Computed values

Within DD-PBE0 on HSE06 geometries, B on Al's site next to Li on Al's site in wurtzite AlN (P63mc) (charge 0, spin 1, about C1 symmetry, nucleus: Al with 4 N at 1.87 to 1.91 Å, 4.57 Å from the atom with the most spin) (remark: the isotropic part lacks core polarization) is found to have an isotropic hyperfine parameter a for ²⁷Al of -12.8 MHz and a b(²⁷Al) = (A<sub>∥</sub> − A<sub>iso</sub>)/2 of 0.48 MHz.